compound; space group; case; theory; remark; result
In2SbAs; P-4m2, tetragonal; (001) biaxial strain, ε = +3%; DFT-PBE; doubtful; energy relative to the unstrained cell 9.707 meV/atom
chalcopyrite CuGaS2; -; (100) biaxial strain, ε = +2.4%; DFT-PBEsol; -; "energy relative to the unstrained cell 6.375 meV/atom; mean in-plane stress, positive in tension 2.309 GPa"
ZrTe5; -; sheet, +1.6% biaxial strain in its plane; DFT (r2SCAN); -; "energy relative to the unstrained cell 4.857 meV/atom; mean in-plane stress, positive in tension 1.028 N/m"
monoclinic ZrO2; -; +1.5% [010] uniaxial strain, lateral dimensions fixed; DFT-PBEsol; -; "energy relative to the unstrained cell 3.156 meV/atom; uniaxial stress, positive in tension 5.722 GPa"